Calculated properties

Q: What does MACE-MPA-0 (machine-learned potential) give for tetragonal PrSbTe in P4/nmm, no. 129?
A: The E_f is -1.20 eV/atom.

Task: estimate the PET-MAD-S 1.6 (machine-learned potential) result for trigonal Si2CGe(11-20) in P3m1, no. 156 (6.9 Å slab).
Answer: specific surface energy 0.50 J m-2

Task: estimate the DFT-PBE result for orthorhombic Li2Mg(100) in Cmcm, no. 63 (7.3 Å slab) (remark: doubtful).
Answer: mean density of states in a window of roughly ±0.4 eV centred on EF 0.583 states/eV per atom

Q: What does optB88-vdW give for HfNbS4 in P2/m (remark: doubtful: it includes the strain energy of another functional's geometry)?
A: The E_f is -1.47 eV/atom.